Simulation summary

Compound & Symmetry & System & Method & Remark & Result \\
\hline
GeSi$_{11}$ & No. 156 & - & GGA-PBEsol & - & theoretical minimum vertical band gap 1.310 eV \\
Fe$_{2}$Co$_{3}$Pt & No. 65 & +0.8% biaxial strain in the (100) plane & EAM (force field) & - & atomic volume 11.5 Å3/atom \\
MgLuIn3Ga3 & P-4m2 & - & PW91 & - & theoretical VBM–CBM gap 0.00 eV \\
IrAl$_{3}$ & No. 166 & -0.8% uniaxial strain along [1-100] & PET-OMAD-S (machine-learned potential) & - & atomic volume 15.1 Å3/atom \\
lithium bismuthate & No. 148 & - & revPBE & - & atomic volume 13.8 Å3/atom \\
Al3GaP4 & P-43m & +1.5% uniaxial strain along [001], other dimensions held & PBE+D4 & - & theoretical VBM–CBM gap 1.60 eV \\
Bi$_{2}$BAlO$_{6}$ & No. 123 & - & GGA-PBE & - & theoretical minimum vertical band gap 0.822 eV \\
CuLi2Sn & Fm-3m & - & GGA-PBE & without LO-TO splitting & top zone-centre optical mode 366 cm⁻¹ \\
MnMoN$_{2}$ & No. 194 & - & PET-OMat-S (machine-learned potential) & - & atomic volume 9.3 Å3/atom \\
FeSi-type RuSi & P213 & - & PET-MAD-S 1.6 (machine-learned potential) & - & lowest zone-centre optic mode frequency (negative when imaginary) 137.3 cm⁻¹ \\
NiAg & No. 123 & - & EAM (force field) & without LO-TO splitting & top zone-centre optical mode 223 cm⁻¹ \\
ordered Cd$_{0.5}$Hg$_{0.5}$Te & No. 156 & +1.2% uniaxial strain along [1-100] & PET-OMAD-S (machine-learned potential) & - & atomic volume 34.5 Å3/atom \\
ScSbO$_{3}$ & No. 148 & - & MS2 & - & directionally averaged hole effective mass (harmonic mean) 2.067 m_0 \\
w-boron nitride & - & +2% uniaxial strain along [1-100], other dimensions held & LDA & - & strain energy E$_{s}$ 6.681 meV/atom; σ (uniaxial, tension positive) 18.70 GPa \\
In$_{2}$SSe$_{2}$ & No. 164 & +2% biaxial strain in the (0001) plane, other dimensions held & r2SCAN+D3(BJ) & - & strain energy E$_{s}$ 8.169 meV/atom; average in-plane stress (σ$_{xx}$ + σ$_{yy}$)/2 (tensile > 0) 2.573 GPa \\
Ba3HfSn2O9 & P4/mmm & +1% uniaxial strain along [110], other dimensions held & LDA & - & theoretical VBM–CBM gap 1.20 eV \\